Computed values

r2SCAN+D3(BJ) gives an atomically thin sheet of ScTaO4 in P2/m, No. 10 (1 ML) a calculated band gap Eg of 4.08 eV.
SevenNet-0 (machine-learned potential) predicts that Li at the Cu position in GdAgCu4 in F-43m, No. 216 (site fraction 1/16) has a substitution energy of 0.09 eV.
DFT (r2SCAN) gives an atomically thin sheet of Bi3S4 in R-3m, No. 166 (2-layer) (remark: doubtful) a workfunction of 4.81 eV.
r2SCAN+SOC predicts that Pb substituting for Al in Ta4AlC3 in P63/mmc (12.5% Pb) has a density of states N(E) averaged over approximately EF ± 0.4 eV of 0.317 states/eV per atom.
DFT (r2SCAN) predicts that the (100) surface of LaRuCoB2 in I-4m2, No. 119 (film thickness 11.3 Å) has a workfunction of 4.07 eV.
DFT (r2SCAN) gives a neutral Al-on-Sc antisite in Sc2AuAl3 in R-3m, No. 166 (24-atom supercell, referenced to the pure elements) a formation energy E_f of 1.82 eV.
DFT (r2SCAN) gives Ti4TaN4 in I4/m, No. 87 a lattice parameter along the a axis of 6.682 Å, a lattice constant c of 4.284 Å, a theoretical density of 7.440 g/cc, a mean NN distance of 2.081 Å and a shortest interatomic distance of 2.074 Å.
DFT-PBEsol gives AgCu5 in Cmmm, No. 65 a K0 of 157 GPa.
OFR2 predicts that the (110) surface of Sr4PbS5 in I4/m, No. 87 (film thickness 13.3 Å) (remark: doubtful: it includes the strain energy of another functional's geometry) has a specific surface energy of 0.73 J/m².
DFT (r2SCAN) predicts that TlCdSbBr6 in P312, No. 149 has a calculated band gap Eg of 2.82 eV.
rMS-RPBEl predicts that Sr2Pd4AuGa3 in P-4m2, No. 115 has a density of states N(E) averaged over approximately EF ± 0.4 eV of 0.446 states/eV per atom.
BEEF-vdW gives Mo at the Ti position in TiNb2Cu in P4mm, No. 99 (site fraction 1/8) a density of states N(E) averaged over approximately EF ± 0.4 eV of 1.022 states/eV per atom.